{"compound": "NbWO5", "space_group": "Amm2", "method": "DFT-r2SCAN", "mean density of states in a window of roughly ±0.2 eV centred on E_F [states/eV per atom]": 0.406}
{"compound": "Fe2PCl", "space_group": "P4mm", "system": "+2% uniaxial strain along [110], other dimensions held", "method": "r2SCAN+rVV10", "mean density of states in a window of roughly ±0.2 eV centred on E_F [states/eV per atom]": 0.547, "avg. Fermi velocity v_F [10⁵ m/s]": 3.120, "electron spin polarization in an energy window around E_F [%]": -3.62, "maximum spin magnetic moment on a single atom [μB]": 2.645}
{"compound": "Li2ScTaS4", "space_group": "P2/m", "system": "ε_[010] = +1.5%, uniaxial", "method": "optB88-vdW", "mean density of states in a window of roughly ±0.2 eV centred on E_F [states/eV per atom]": 0.361}
{"compound": "InNbS4", "space_group": "P-6m2", "system": "(0001) biaxial strain, ε = +0.8%", "method": "PBE+D3(BJ)", "mean density of states in a window of roughly ±0.2 eV centred on E_F [states/eV per atom]": 1.037, "strain energy [meV/atom]": 1.296, "average in-plane stress (tensile positive) [GPa]": 1.021}
{"compound": "Mn2FeNi", "space_group": "P4mm", "system": "+3% uniaxial strain along [100]", "method": "DFT-PBEsol", "remark": "doubtful", "mean density of states in a window of roughly ±0.2 eV centred on E_F [states/eV per atom]": 1.140, "avg. Fermi velocity v_F [10⁵ m/s]": 2.974, "electron spin polarization in an energy window around E_F [%]": 17.93, "maximum spin magnetic moment on a single atom [μB]": 1.833, "strain energy [meV/atom]": 9.543, "applied uniaxial stress (σ > 0 for tension) [GPa]": 9.318}
{"compound": "MgCu2", "space_group": "Fd-3m", "method": "vdW-DF", "mean density of states in a window of roughly ±0.2 eV centred on E_F [states/eV per atom]": 0.399}
{"compound": "TiMoN2", "space_group": "P-3m1", "system": "+1.5% biaxial strain in the (0001) plane", "method": "DFT-r2SCAN", "remark": "doubtful", "mean density of states in a window of roughly ±0.2 eV centred on E_F [states/eV per atom]": 0.336}
{"compound": "VMoSe4", "system": "ultrathin sheet", "method": "DFT-PBEsol", "mean density of states in a window of roughly ±0.2 eV centred on E_F [states/eV per atom]": 0.680, "maximum spin magnetic moment on a single atom [μB]": 0.037}